Calculated properties

r2SCAN+rVV10 gives single Ga adatom on a free-standing pristine 1H-MoSe2 monolayer (transition-state structure for through-plane migration across the sheet) a distance from the sheet's mid-plane of 0.78 Å, a Bader charge of Ga of 0.62 e, a Hirshfeld moment of Ga of 0.06 μB, a net spin moment of 1 μB, a shortest Ga-Se distance of 2.27 Å and a shortest Ga-Mo distance of 2.47 Å.
PBE0-D3(BJ)//ωB97X-D3(BJ) predicts that the formation of the loosely bound complex NbF4(OH2)⁻ and a free F atom by DEA to NbF5(OH2) in the gas phase (remark: not checked against measurements) has a thermochemical threshold energy at 0 K of 4.11 eV.
HSE06 on r2SCAN geometries gives an O atom (bonded to 1 In and 2 Zn; 3.58 Å from the defect) at an O vacancy (charge 0; the missing O was bonded to 2 Ga and 2 Zn; nearest metals Ga at 1.4 Å, Zn at 1.6 Å, Zn at 2.3 Å, Ga at 2.4 Å and Zn at 3.5 Å) in glassy InGaZnO4 (remark: such values missed their lab check; a learned potential made the glass) a quadrupole coupling C_Q of ¹⁷O of 4.90 MHz.
HSE06-D3(BJ)//r2SCAN+rVV10 gives the ligand transfer F* + SiHCl(CH3)2 → Cl* + SiHF(CH3)2, which hands Cl to a top Si atom (originally bonded to 3 O and 1 F) on amorphous-phase SiO2, θ(F) = 4.1 nm⁻² (1.45 nm² slab cell) (remark: not checked against measurements; one patch of a glass that a learned potential made) an adsorption energy before reaction (negative if bound) of -0.56 eV, a reaction energy (from the separated reactants to the separated products) of 0.17 eV, a reaction energy (from the separated reactants to the adsorbed products, before desorption) of -0.17 eV and a desorption energy of the gaseous product of 0.34 eV.
RPBE//rev-vdW-DF2 gives SiN* → N* + Si* on Al/Sc-terminated Al3Sc(111) (remark: not checked against measurements) a reaction energy (each species adsorbed separately) of -0.18 eV.
r2SCAN+rVV10 gives CoCp2 adsorbed on bare Si0.5Ge0.5(100), with buckled dimers (p(2×2)) (associative (non-dissociative) adsorption at 0.82 nm⁻²) (remark: this method missed its lab check; partly dissociated, with a bond stretched by over 18%; one random arrangement of the alloy) an adsorption energy (negative if bound) of -1.89 eV.
r2SCAN predicts that tantalum at the Σ5 (001) twist grain boundary in body-centered cubic molybdenum (solute coverage of one atom per 0.99 nm²) (remark: not checked against measurements) has a free-surface segregation energy from a substitutional site in bulk Mo (negative if bound) (solute at its most stable site on either fracture surface) of 0.11 eV.
transition-state theory on rev-vdW-DF2//r2SCAN+rVV10 predicts that the reaction SiH2* → SiH* + H* (decomposition of an adsorbed fragment; the group's H moves to a surface Si atom that is two bonds from its site) bridging the two atoms of one dimer (Si and Si) on otherwise bare Si(001)-(2×1) with one P atom immediately beneath the site (in-plane supercell area 2.36 nm²) (remark: r2SCAN+rVV10 missed its lab check on barriers) has a log10 of the rate constant of crossing the barrier in s⁻¹ (400 °C) of 8.8, a log10 of the rate constant of crossing the barrier in s⁻¹ (600 °C) of 9.8, a log10 of the rate constant of crossing the barrier in s⁻¹ (800 °C) of 10.4 and a log10 of the rate constant of crossing the barrier in s⁻¹ (1000 °C) of 10.8.
r2SCAN + SOC + Boltzmann transport with a constant relaxation time predicts that O1 Zr3 (space group R32) (r2SCAN lattice parameters and atomic positions) (remark: the same calculation in r2SCAN missed its lab check on Hall coefficients for a constant mean free path; so anisotropic that a polycrystal's value can lie far from the mean) has an ordinary weak-field Hall coefficient at 295 K (negative if electron-like) (field along a) of -10.0 ×10⁻¹⁰ m³/C, an ordinary weak-field Hall coefficient at 295 K (negative if electron-like) (field along c) of 2.16 ×10⁻¹⁰ m³/C and an ordinary weak-field Hall coefficient at 295 K (negative if electron-like) (averaged over directions) of -5.97 ×10⁻¹⁰ m³/C.
LAK on r2SCAN geometries gives a Ga atom (with a share of the trapped electrons; neighbours O at 1.86, 1.87 and 1.90 Å; nearest metal In at 2.57 Å; 1.85 Å from the defect) at an O vacancy holding one H (charge -1; as H on metal; the missing O was bonded to 2 In, 1 Ga and 1 Zn; nearest metals Ga at 1.9 Å, Zn at 1.9 Å, In at 2.1 Å, In at 2.3 Å and In at 3.7 Å) in amorphous indium gallium zinc oxide with an atomic ratio of In:Ga:Zn = 3:1:2 (remark: such values missed their lab check; a learned potential made the glass; metals trap two of the electrons, and in HSE06 such forms are almost never as stable as charge +1) a quadrupole coupling C_Q of ⁷¹Ga of -14.5 MHz and a field-gradient asymmetry η of 0.69.
rev-vdW-DF2 predicts that BN adsorbed on Si-terminated PtSi(011) (axes b < a < c) has a shortest bond from adsorbate B to surface Pt of 2.06 Å, a shortest bond from adsorbate B to surface Si of 2.45 Å, a shortest bond from adsorbate N to surface Si of 1.72 Å and a B-N bond length within the adsorbate of 1.33 Å.
RPBE//rev-vdW-DF2 gives H atom transfer from adsorbed SiHCl to the Si-terminated NiSi2(111) surface, leaving SiCl* (remark: not checked against measurements) a reaction energy (each species adsorbed separately) of 0.03 eV.